First-principles data

| crystal | space group | system | theory | result |
|---|---|---|---|---|
| m-HfO2 | - | N_O-In_Hf, S = 1/2 center of charge +3 and roughly C1 symmetry, on the O site coordinated by 3 Hf at 2.08 Å on average | DD-PBE0 on HSE06 geometries | total spin population on the Hf atoms 0.02 electrons; total spin population on the In atoms 0.00 electrons; total spin population on the N atoms 0.65 electrons; total spin population on the O atoms 0.33 electrons |
| Ni3Al | Pm-3m | L12 structure, in shear on (111) along [1-10], other stresses relaxed | PBEsol | ΔV/V0 at shear strain γ = 1.4% 0.0 %; ΔV/V0 at shear strain γ = 3.5% 0.0 %; ΔV/V0 at shear strain γ = 7% 0.1 %; ΔV/V0 at shear strain γ = 10.5% 0.1 %; ΔV/V0 at shear strain γ = 14% 0.2 %; ΔV/V0 at shear strain γ = 16.2% 0.2 % |